DFT results

HSE06 predicts that Li2SrCaMg2Si2N6 [C2] has an electron effective mass of 0.39 m_0.

SCAN gives WTa [Cmme] (on the lattice of WMo) a density of states N(E) averaged over approximately E_F ± 0.2 eV of 0.596 states/eV per atom.

PBEsol gives ordered Si₀.₁₂₅Ge₀.₈₇₅ [P4̄m2] a volume per atom of 22.6 Å³ per atom.

PBEsol predicts that Ir4In3Pb3 [P2/m] has an incompressibility of 131 GPa.